DFT-r2SCAN run on GeV4Se4S4 (F-43m, no. 216) finished: avg. Bader vol. (Ge) = 16.5 Å³, avg. Bader vol. (V) = 9.8 Å³, avg. Bader vol. (Se) = 25.9 Å³, avg. Bader vol. (S) = 25.5 Å³
DFT-r2SCAN run on Rh3RuSc4 (Pmmm, no. 47) finished: Re εr at 633 nm wavelength = -5.6, imaginary dielectric function ε2(633 nm) = 11
r2SCAN with spin–orbit coupling run on SnAg2SrSe2S2 (C2, no. 5) finished: Eg (r2SCAN+SOC) = 0.34 eV
r2SCAN+U run on CuNiV4O12 (C2) finished: convex hull distance ΔE_hull = 10 meV per atom, volumetric mass density = 3.67 g/cm³